a Si vacancy near the interface of Al2O3 on 4H-SiC(0001) (0.8 Å into the 4H-SiC from interface 1, the Si face, (0001), of 4H-SiC against Al2O3, at a site bonded to 3 C + 1 O, Fermi level at the VBM of 4H-SiC, against Si) was studied in r²SCAN (remark: one site in one model; the defect moves or rebonds away from this site; not converged with the cell's size; not checked against measurements), where its formation energy (charge -3) equals 10.77 eV and its formation energy (charge -4) equals 11.94 eV.
SiH2(NEt2)2 adsorbed on bare Pd(111) (coverage 0.61 per nm², intact) was studied in r2SCAN+rVV10 (remark: at best metastable, as a reacted form is lower in r2SCAN+rVV10), where its net Bader charge on the adsorbate equals 0.17 e and its work function change on adsorption equals -0.75 eV.
Within rev-vdW-DF2, the reaction Ni(tmeda)Cl2* → Ni(CH3N(CH2)CH2CH2N(CH3)CH3)Cl2* + H* on Ni/Si-terminated NiSi(111) precovered with 7.8 Ni per nm² (1.54 nm² cell, tmeda: tetramethylethylenediamine) is found to have a C-H distance in the transition state (breaking bond) of 1.65 Å, a magnitude of the transition state's imaginary frequency (rigid slab) of 510 cm-1, a net Bader charge on the adsorbate in the transition state of -0.49 e and a zero-point correction to the forward barrier of -0.18 eV.
Within r²SCAN, the nitrogen–hydrogen complex (N_O–H_i) in cubic yttrium oxide (charge 0, C1 symmetry, local vibrational mode: the 2nd highest of 3, a bend or wag of H across its bond to N) is found to have an isotope shift of the harmonic wavenumber (¹⁵N in place of ¹⁴N at the defect's N) of -0.7 cm-1.
Within RPBE//r2SCAN+rVV10, the reaction H(g) + NH2* → NH* + H2(g) (abstraction by a radical) at a surface C atom at a step's edge on stepped 4H-SiC(0001) surface with bilayer steps, H-terminated except at the reaction site (H on an adjacent C, 2.62 nm² surface cell) (remark: not checked against measurements) is found to have an adsorption energy before reaction (negative if bound) of 0.01 eV, a reaction energy (from the separated reactants to the adsorbed products, before desorption) of -0.73 eV and a desorption energy of the gaseous product of -0.02 eV.
The band of the symmetric Si-N stretch of NH bonded to two Si (mixed with the antisymmetric Si-O stretch of O bonded to C and Si; the lower in wavenumber of 2 such; one mode per cell) at the reacting site after the step N-H* + Si(nPr)(OMe)3 → N-Si(nPr)(OMe)2* + MeOH on β-Si3N4(0001) with 6.0 NH2 and 6.0 NH per nm² (1.5 nm² cell) was studied in GGA-PBEsol (remark: not checked against measurements; the product may have lower forms; rough, from few k-points), where its infrared intensity (per cell, summed over both in-plane directions) equals 140 km/mol.
Within PBEsol + harmonic transition-state theory on rescaled r2SCAN geometries and vibrations, He_i diffusion in niobium trialuminide (I4/mmm) (direction of maximum diffusivity, which lies in the (001) plane) (remark: not checked against measurements; one hop wasn't confirmed by a DFT saddle, so a barrier may be higher; most of the impurity would be trapped at vacancies, so a measured diffusivity would be lower) is found to have a log10 of the diffusivity in m²/s (100 °C) of -17.7, a log10 of the diffusivity in m²/s (400 °C) of -12.3, a log10 of the diffusivity in m²/s (800 °C) of -9.8, an activation energy of diffusion (Arrhenius slope at 400 °C) of 0.90 eV and a log10 of the diffusion prefactor D0 in m²/s (400 °C) of -5.6.
An ordered monolayer of the phosphonic acid C11H25O3P (R-PO(OH)2 → RPO3H* + ½ H2, R = undecyl) on bare Au(111) surface (surface density 3.43 molecules per nm², 1 in each cell) was studied in r2SCAN+rVV10 on rev-vdW-DF2 geometries (remark: not checked against measurements; without the herringbone reconstruction), where its reaction energy per molecule (from the uncoated surface and the gas, negative if favourable) equals -1.37 eV and its work function of the uncoated surface equals 5.26 eV.
a single Cr adatom on Rh(100) was studied in transition-state theory on RPBE with r2SCAN+rVV10's prefactor (remark: the same calculation in r2SCAN+rVV10 missed its lab check on barriers; may be too low, as the atom has already sunk at this saddle; functionals disagree on its spin; the prefactor is assumed, and may be tenfold off), where its rate per path of exchange with a surface atom (25 °C) equals 0.48 s⁻¹, its rate per path of exchange with a surface atom (100 °C) equals 190 s⁻¹, its rate per path of exchange with a surface atom (250 °C) equals 170000 s⁻¹ and its rate per path of exchange with a surface atom (400 °C) equals 7.2e+06 s⁻¹.
Carbon incorporated on the oxygen sublattice (CO) in c-indium oxide (total spin moment of 1 μB in the +5 charge state and 0 μB in the +4 charge state, with a metastable structure in the +4 charge state) was studied in DD-r2SCAN (remark: it has rearranged away from the named sites; one charge is never the lowest (negative U); the same atoms are lower as another defect; an unsure charge correction; the host also self-traps holes; such values missed their lab check), where its vertical emission energy if radiative (hole capture at charge +4) equals 1.13 eV.
Within r²SCAN, an O atom (bonded to 1 In and 3 Zn; 3.04 Å from the defect) at an O vacancy (charge +2; the missing O was bonded to 2 In and 1 Zn; nearest metals Zn at 2.3 Å, In at 2.5 Å, In at 2.9 Å, Zn at 3.2 Å and In at 3.2 Å) in amorphous indium zinc oxide with an atomic In:Zn ratio of 5:1 (remark: such values missed their lab check; a learned potential made the glass) is found to have a quadrupole coupling C_Q of ¹⁷O of -3.12 MHz and a field-gradient asymmetry η of 0.81.
A surface Ge atom (bonded to 3 Ge, and to F of the adsorbate; 0.1 Å below the adsorbate-free surface's top heavy atom) beside reacted F2 (split into HF (with H from the slab, with no bond to the surface) and F (on Ge)) on Ge(100)-(2×1), with one H on each dimer atom (coverage 0.78 per nm²) was studied in PBEsol ΔSCF on r2SCAN+rVV10 geometries (remark: a 3p hole stands in for the 3d one; other products may be lower), where its core-level Ge 3d5/2 binding energy (from the vacuum level of the adsorbate-free surface, calibrated to one measured line) equals 34.43 eV and its core-level Ge 3d5/2 binding-energy shift (relative to the substrate's own line) equals 0.72 eV.